DFT results

one additional F atom incorporated in an amorphous Ta75Si25 matrix, in one cell, at the highest saddle of the easiest endless path, with nearby atoms Ta 2.08, Ta 2.11, Ta 2.16, Ta 2.63 Å away
functional: r2SCAN
remark: a learned potential made the glass
imaginary vibrational frequency of F in the fixed host (lowest of three modes): 169 cm⁻¹
vibrational frequency of F in the fixed host (middle of three modes): 342 cm⁻¹
vibrational frequency of F in the fixed host (highest of three modes): 527 cm⁻¹